When Al(Mo) in rhombohedral moly disulfide is calculated with r²SCAN+rVV10 (remark: the spin is unsure), the number of unpaired electrons in the -2 charge state is 1, the number of unpaired electrons in the -3 charge state is 0.0 and the local magnetic moment on the Al atom in charge state -2, within its PAW sphere is 0.01 Bohr magnetons.

When the band of the torsion of NH2 bonded to Hf (mixed with the motion of the slab's own bonds; one mode per cell) at the reacting site after the step O-HfCl3* + NH3 → O-HfCl2(NH2)* + HCl (earlier: HfCl4 binds at O-H and loses Cl as HCl) on SiO2(101) (α-cristobalite, 4.9 single silanols/nm²) (lateral cell size 1.6 nm²) is calculated with DFT-PBEsol (remark: such values missed their lab check in r2SCAN+rVV10; the product may have lower forms; less sure, as it couples to atoms that were held), the harmonic frequency ω is 417 cm^-1.

We ran DFT-r2SCAN on As(O) in c-diindium trioxide and found that its nearest-neighbour As–O distance, charge state +5 is 1.77 Å, its Δr(As) from the lattice site, q = +5 is 1.74 Å, its nearest-neighbour As–O distance, charge state +4 is 1.79 Å, its Δr(As) from the lattice site, q = +4 is 1.79 Å, its nearest-neighbour As–O distance, charge state +3 is 1.83 Å and its Δr(As) from the lattice site, q = +3 is 1.73 Å.

When an O atom (bonded to 2 Si at 1.61 to 1.62 Å with an angle of 125°; 1.3 Å into the amorphous SiO2 from the interface) in a stack of Al2O3 on SiO2 (both amorphous) is calculated with HSE06 ΔSCF (remark: atoms' shifts narrowly missed their lab check; one small model of the interface; includes this model's interface dipole), the core-level shift (CLS) of O 1s from its mean binding energy at interior sites of the amorphous Al2O3 is 0.61 eV.

When dissociative electron capture by gaseous AsH3 to give AsH2 + H⁻ is calculated with CCSD(T)//ωB97X-D3(BJ) (remark: not checked against measurements), the 0 K thermochemical limit for the reaction is 2.39 eV.

When AlF3(a) → AlF2(a) + F(a) on the Al-terminated (110) face of Al3Ta is calculated with harmonic transition-state theory on RPBE//rev-vdW-DF2, the log10 of the rate constant of the forward reaction in s⁻¹ at 200 °C is 5.4, the log10 of the rate constant of the forward reaction in s⁻¹ at 300 °C is 6.8, the log10 of the rate constant of the forward reaction in s⁻¹ at 400 °C is 7.7, the base-10 logarithm of the per-site reverse rate constant in s⁻¹ at 300 °C and unit coverages is 12.8 and the log10 of the reactive sticking probability at 300 °C is 0.0.

We ran scalar-relativistic r²SCAN on the isolated neutral Ti–Sr diatomic system (most stable electronic state found, E = 0 for the dissociated atoms) (remark: not checked against measurements; r2SCAN's free Ti atom has a configuration that isn't the lowest in CCSD(T)) and found that its interaction energy ΔE_int at 1.5 Å is 16.45 eV, its interaction energy ΔE_int at 1.6 Å is 10.87 eV, its interaction energy ΔE_int at 1.8 Å is 4.780 eV, its interaction energy ΔE_int at 2 Å is 1.907 eV, its interaction energy ΔE_int at 2.2 Å is 0.607 eV and its interaction energy ΔE_int at 2.4 Å is -0.026 eV.

When the transition state of the gas-phase protolysis MoOCl4 + (CH3)3CNH2 → MoO((CH3)3CNH)Cl3 + HCl (on the singlet potential energy surface) is calculated with ωB97X-D3(BJ), the length of the forming H–Cl bond is 1.43 Å and the Mayer bond order of the incipient H···Cl bond is 0.69.

We ran HSE06 on r²SCAN geometries on an O atom (bonded to 1 Ga and 3 Zn; to 1 Ga and 2 Zn without the defect; 3.11 Å from the defect) at interstitial H (charge -1; as a hydroxyl; nearest metals Ga at 2.3 Å, Zn at 2.6 Å, Ga at 2.7 Å, Zn at 2.9 Å and Zn at 3.3 Å) in amorphous phase of In-Ga-Zn-O with 1:3:2 cation stoichiometry (remark: such values missed their lab check; a learned potential made the glass; metals trap two of the electrons, and in HSE06 such forms are almost never as stable as charge +1; the sign means little, as η is near 1) and found that its ¹⁷O C_Q is 3.53 MHz.

When S_Se in free-standing monolayer penta-PdSe2 is calculated with DFT-HSE06 (remark: a hybrid suits the metal reservoir poorly; a lower bound, as the guest's own compounds aren't counted; not checked against measurements), the E^f[D^0] at the Se-rich limit, with α-S as the S reservoir is 0.07 eV and the E^f[D^0] at the Pd-rich limit, with α-S as the S reservoir is -0.59 eV.

When the reaction of [AsO2(HO2)(OH)]⁻ with H2O2 in water to give [AsO2(HO2)2]⁻ and H2O (ligand, in any protonation state: peroxide) is calculated with ωB97M-V/C-PCM//B3LYP-D4 with no outer waters (remark: not checked against measurements, and ωB97M-V/SMD's mean absolute error on binding constants is 8.1 log units), the logarithm of the equilibrium constant (log_10 K) at 25 °C is -3.4.

When the reaction MoO2I2* + H* → MoO2I* + HI* on Mo(110) is calculated with harmonic transition-state theory on RPBE//rev-vdW-DF2 (remark: no saddle, and the path may rise further), the log10 k_fwd (s⁻¹ per site, unit coverages) at 200 °C is -9.7, the log10 k_fwd (s⁻¹ per site, unit coverages) at 300 °C is -5.6 and the log10 k_fwd (s⁻¹ per site, unit coverages) at 400 °C is -2.7.